Calculated properties

Crystal; Symmetry; Method; Shortest Pt nearest-neighbour distance [angstrom]; Maximum first-shell Pt–neighbour separation r_max [angstrom]
PtNiGeSi; Pm; DFT (PBEsol); 2.371; 2.915
Ir2PtPdSi4; Pm; r2SCAN meta-GGA; 2.439; 2.996
Pt4 S1 Se4 Te3; Pm, No. 6; r²SCAN+D3(BJ); 2.459; 2.658
Ge4 Ni2 Pd1 Pt1; Pm, No. 6; DFT (PBEsol); 2.490; 2.934
Ge1 Ni2 Pt2 Si3; Pm, No. 6; DFT (PBEsol); 2.375; 2.851
Co1 Pd1 Pt2 Si4; Pm, No. 6; DFT (PBE); 2.411; 2.941